Q: What does r2SCAN+rVV10 give for AgCuHgSnTe4 [I-4]?
A: The states at Fermi level with spin-orbit coupling is 0.02 per eV per atom.

Task: estimate the r2SCAN result for HfMnCu<sub>4</sub> intermetallic [F-43m, cubic].
Answer: states at Fermi level with spin-orbit coupling 0.62 per eV per atom and cohesive energy with spin-orbit coupling 4.27 eV/atom

Q: What does r2SCAN give for Pt<sub>5</sub>GeSb [P4/mmm, tetragonal]?
A: The states at Fermi level with spin-orbit coupling is 0.60 per eV per atom.

Task: estimate the r2SCAN result for HfNi<sub>3</sub> intermetallic [R-3m, rhombohedral].
Answer: states at Fermi level with spin-orbit coupling 0.24 per eV per atom and cohesive energy with spin-orbit coupling 5.43 eV/atom

Task: estimate the r2SCAN result for Ca<sub>2</sub>Rh<sub>5</sub>B<sub>2</sub>Bi [P4/mbm, tetragonal].
Answer: states at Fermi level with spin-orbit coupling 0.41 per eV per atom

Task: estimate the r2SCAN result for Ru2WGa [Fm-3m].
Answer: states at Fermi level with spin-orbit coupling 0.94 per eV per atom

Q: What does r2SCAN give for MgHf<sub>2</sub>Ga<sub>2</sub> intermetallic [P4/mbm, tetragonal]?
A: The states at Fermi level with spin-orbit coupling is 0.33 per eV per atom.

Task: estimate the r2SCAN result for HfZrCo [Fmmm].
Answer: states at Fermi level with spin-orbit coupling 0.74 per eV per atom and cohesive energy with spin-orbit coupling 5.61 eV/atom

Task: estimate the r2SCAN result for Mg4Sn3 [Immm].
Answer: states at Fermi level with spin-orbit coupling 0.35 per eV per atom

Task: estimate the r2SCAN result for Sr<sub>2</sub>ZnSn<sub>2</sub> intermetallic [C2/m, monoclinic].
Answer: states at Fermi level with spin-orbit coupling 0.10 per eV per atom

Q: What does r2SCAN give for Ba<sub>4</sub>Pt<sub>2</sub>Au intermetallic [I-42d, tetragonal]?
A: The states at Fermi level with spin-orbit coupling is 0.50 per eV per atom.

Task: estimate the r2SCAN result for TaNbW<sub>4</sub>Mo<sub>2</sub> intermetallic [P-4m2, tetragonal].
Answer: states at Fermi level with spin-orbit coupling 0.43 per eV per atom

Task: estimate the r2SCAN+rVV10 result for Rb<sub>3</sub>CuHg<sub>2</sub>Cl<sub>9</sub> (rubidium copper mercury chloride) [P-3m1, trigonal].
Answer: states at Fermi level with spin-orbit coupling 0.11 per eV per atom

Q: What does r2SCAN give for YAu<sub>5</sub> intermetallic [Cm, monoclinic]?
A: The states at Fermi level with spin-orbit coupling is 0.48 per eV per atom.

Task: estimate the r2SCAN result for Sc<sub>3</sub>Au<sub>4</sub>Zn intermetallic [P4/mmm, tetragonal].
Answer: states at Fermi level with spin-orbit coupling 0.47 per eV per atom

Task: estimate the r2SCAN result for Sr2MgPt2In3 [Cm].
Answer: states at Fermi level with spin-orbit coupling 0.40 per eV per atom

Q: What does r2SCAN+rVV10 give for Ba<sub>2</sub>BiSnTe<sub>5</sub> (barium bismuth tin telluride) [Cmc2<sub>1</sub>, orthorhombic]?
A: The states at Fermi level with spin-orbit coupling is 0.27 per eV per atom.

Task: estimate the r2SCAN result for HfNb2Zn [P4/mmm].
Answer: states at Fermi level with spin-orbit coupling 0.72 per eV per atom and cohesive energy with spin-orbit coupling 5.09 eV/atom

Task: estimate the r2SCAN result for NiPt<sub>5</sub>Sb (nickel platinum antimonide) [P4/mmm, tetragonal].
Answer: states at Fermi level with spin-orbit coupling 0.65 per eV per atom

Q: What does r2SCAN give for CaIn<sub>2</sub>Sn intermetallic [P4/mmm, tetragonal]?
A: The states at Fermi level with spin-orbit coupling is 0.44 per eV per atom.

Task: estimate the r2SCAN result for Pd<sub>13</sub>Pt<sub>3</sub> intermetallic [Amm2, orthorhombic].
Answer: states at Fermi level with spin-orbit coupling 1.60 per eV per atom

Task: estimate the r2SCAN result for Zr<sub>6</sub>NbAu<sub>5</sub> intermetallic [Cmmm, orthorhombic].
Answer: states at Fermi level with spin-orbit coupling 0.91 per eV per atom

Task: estimate the r2SCAN result for ThMg<sub>3</sub>Rh<sub>4</sub> intermetallic [R-3m, rhombohedral].
Answer: states at Fermi level with spin-orbit coupling 0.30 per eV per atom

Q: What does r2SCAN give for Ca<sub>2</sub>Pd<sub>5</sub>Pt<sub>5</sub> intermetallic [Pmmm, orthorhombic]?
A: The states at Fermi level with spin-orbit coupling is 0.66 per eV per atom.

Q: What does r2SCAN give for CaThH<sub>4</sub> (calcium thorium hydride) [P4/mmm, tetragonal]?
A: The states at Fermi level with spin-orbit coupling is 0.24 per eV per atom.

Task: estimate the r2SCAN result for BaNiSn<sub>2</sub> intermetallic [R-3m, rhombohedral].
Answer: states at Fermi level with spin-orbit coupling 0.41 per eV per atom

Q: What does r2SCAN give for Ac<sub>2</sub>PtZn<sub>3</sub> intermetallic [Pmm2, orthorhombic]?
A: The states at Fermi level with spin-orbit coupling is 0.64 per eV per atom.

Q: What does r2SCAN give for TaRhPd intermetallic [Cmcm, orthorhombic]?
A: The states at Fermi level with spin-orbit coupling is 0.26 per eV per atom.

Q: What does r2SCAN give for LaHf<sub>2</sub>Sn intermetallic [Cmcm, orthorhombic]?
A: The states at Fermi level with spin-orbit coupling is 0.54 per eV per atom.

Q: What does r2SCAN give for Y<sub>6</sub>SnS<sub>4</sub> (yttrium tin sulfide) [Cmcm, orthorhombic]?
A: The states at Fermi level with spin-orbit coupling is 0.41 per eV per atom.

Q: What does r2SCAN give for Rh<sub>2</sub>IrGe<sub>4</sub> (rhodium iridium germanide) [C2/m, monoclinic]?
A: The states at Fermi level with spin-orbit coupling is 0.35 per eV per atom.

Q: What does r2SCAN give for MgAg<sub>5</sub>Sn intermetallic [C2/c, monoclinic]?
A: The states at Fermi level with spin-orbit coupling is 0.28 per eV per atom.